Calculated properties

With r2SCAN, we obtain for La2Zr2O5Se2 [I4/mmm, No. 139] a calculated Kane energy EP of the lowest direct interband transition of 0.04 eV.
With r2SCAN, we obtain for Ca4TiSn3Si4O20 [P-1, No. 2] (gap: HSE06, wavelength: 589, thickness: 500) a calculated Kane energy EP of the lowest direct interband transition of 0.00 eV.
With r2SCAN+D4, we obtain for Sb3AsTe6 [R3m, No. 160] a calculated Kane energy EP of the lowest direct interband transition of 0.65 eV.
With r2SCAN+rVV10, we obtain for Ca2HgZnS4 [I-42m, No. 121] a calculated Kane energy EP of the lowest direct interband transition of 5.55 eV.
With r2SCAN, we obtain for Y2Ti2O5S2 [I4/mmm] a calculated Kane energy EP of the lowest direct interband transition of 0.00 eV.
With r2SCAN, we obtain for MgZn4S5 [P3m1, No. 156] a calculated Kane energy EP of the lowest direct interband transition of 4.77 eV.
Calculations on YScO3 [P63cm, No. 185] (gap: HSE06, wavelength: 589, thickness: 500) with r2SCAN yield a calculated Kane energy EP of the lowest direct interband transition of 0.02 eV.
With r2SCAN, we obtain for LiCu5I6 [P3m1, No. 156] a calculated Kane energy EP of the lowest direct interband transition of 2.17 eV.
Calculations on Y3VO6 [Ibca, No. 73] with r2SCAN yield a calculated Kane energy EP of the lowest direct interband transition of 0.00 eV.
Calculations on ilmenite-type MnGeO3 [R-3, No. 148] with r2SCAN yield a calculated Kane energy EP of the lowest direct interband transition of 0.22 eV.
Calculations on Mg3Te2Se [Cmc21, No. 36] with r2SCAN yield a calculated Kane energy EP of the lowest direct interband transition of 4.52 eV.
With r2SCAN+rVV10, we obtain for CuZn2AlS4 [I-4, No. 82] a calculated Kane energy EP of the lowest direct interband transition of 3.02 eV.
With r2SCAN+rVV10, we obtain for ZrNiSn half-Heusler a calculated Kane energy EP of the lowest direct interband transition of 1.30 eV.
Calculations on Ti3SnO8 [P2, No. 3] with r2SCAN yield a calculated Kane energy EP of the lowest direct interband transition of 0.00 eV.
Calculations on orthorhombic AgAlO2 (gap: HSE06, wavelength: 589, thickness: 500) with r2SCAN yield a calculated Kane energy EP of the lowest direct interband transition of 0.13 eV.
Calculations on Ag3TaTe2Se2 [Cmm2, No. 35] with r2SCAN+rVV10 yield a calculated Kane energy EP of the lowest direct interband transition of 0.00 eV.